Computed values

Formula & Symmetry & System & Method & Result \\
\hline
orthorhombic BaAg$_3$Al$_2$ & Cmcm & (001) face, outermost layer half a plane of Al, subsurface BaAg$_3$ & r²SCAN & surface energy 0.97 J/m2 \\
monoclinic Y$_6$PtS$_5$ & C2/m & (131) face, outermost layer Y$_6$PtS$_5$, subsurface Y$_6$PtS$_5$ & r²SCAN & outer atoms move out from slab middle (Pt) 0.03 Å \\
monoclinic SrRu$_3$O$_9$ & P2$_1$/m & (010) face, outermost layer half a plane of SrO$_3$, subsurface 3 O & r²SCAN & tensile surface stress averaged over directions 1.4 N/m \\
rhombohedral MgIrF$_6$ & R-3 & (0001) face, outermost layer half a plane of Mg, subsurface 3 F, from the bulk band edges & r²SCAN & electron affinity 7.51 eV \\